Calculated properties

1. Hf3Zr2Sn in Pmm2, Y incorporated on the Zr sublattice (Y(Zr)) (site 3 of 3), 1 in 8: SevenNet-l3i5 (machine-learned potential) (remark: doubtful: it relaxed to a cell whose proportions differ from the given one's by over 8%) substitutional energy 0.48 eV
2. (001)-oriented Zr2N surface in P4_2/mnm, 4.9 Å film: r²SCAN WF 3.36 eV
3. MnFeB8 in P2/m: GGA-PBE magnetic moment 0.05 μ_B/atom
4. (0001)-oriented hexagonal close-packed Li surface, 12.7 Å film: MEAM (force field) specific surface energy 0.37 J m-2